DFT results

Crystal, Space group, Case, Method, Remark, Result
RhCo4, "I4/m, tetragonal", -, r2SCAN, -, density of states within about 0.2 eV of the Fermi level 0.832 states/eV per atom; spin polarisation near the Fermi level -65.46 %; largest spin moment on one atom 1.942 μB
CaAu2Cd, -, "thin (110)-oriented layer, around 7 Å in thickness", PBEsol, doubtful, density of states within about 0.2 eV of the Fermi level 0.440 states/eV per atom
ordered CuS0.5Te0.5, "P4mm, tetragonal", -, PBE+D3(BJ), -, density of states within about 0.2 eV of the Fermi level 0.596 states/eV per atom; mean Fermi velocity 4.490 10⁵ m/s
Ru2Al3, -, "thin (001)-oriented layer, about 7 Å thick, with copper in place of the outermost aluminum", PBE, -, density of states within about 0.2 eV of the Fermi level 1.117 states/eV per atom
B31 NiSi(100) surface, -, 7.7 Å thick film, PBE, doubtful, density of states within about 0.2 eV of the Fermi level 0.569 states/eV per atom
NaTl-type LiAl(110) surface, -, 9.0 Å thick film, PBE, -, density of states within about 0.2 eV of the Fermi level 0.310 states/eV per atom
PtGe4(100) surface, "P4/nbm, tetragonal", 12.0 Å thick film, rev-vdW-DF2, -, density of states within about 0.2 eV of the Fermi level 0.479 states/eV per atom
RuIr(110) surface, "P4/mmm, tetragonal", 5.7 Å thick film, LDA, -, density of states within about 0.2 eV of the Fermi level 1.434 states/eV per atom
ZrTi2N3(010) surface, "Immm, orthorhombic", 8.8 Å thick film, PBE, -, density of states within about 0.2 eV of the Fermi level 0.481 states/eV per atom
fcc Zr(111) surface, -, 12.9 Å thick film, r2SCAN, -, density of states within about 0.2 eV of the Fermi level 1.393 states/eV per atom
Nb3Te4, P63/m, "(0001) surface, 5.5 Å film", r2SCAN, -, density of states within about 0.2 eV of the Fermi level 0.462 states/eV per atom
Ni5Ag2(100) surface, "C2/m, monoclinic", 10.2 Å thick film, PBE, -, density of states within about 0.2 eV of the Fermi level 1.338 states/eV per atom; spin polarisation near the Fermi level -69.69 %; largest spin moment on one atom 0.723 μB